Computed values

At the GGA-PBEsol level, orthorhombic intermetallic AgCo5Al6 (Cmmm) shows a bulk modulus of 172 GPa. At the GGA-PBEsol level, hexagonal intermetallic SrPdTl (P-62m) shows a bulk modulus of 58 GPa. According to MACE-MPA-0 (machine-learned potential), monoclinic Y6As2P3Te (C2/m) (lattice fixed to that of La6As2P3Te) has a bulk modulus of 31 GPa. At the MACE-MPA-0 (machine-learned potential) level, rhombohedral iridium germanide (Ir3Ge4) (R-3m) shows a bulk modulus of 155 GPa.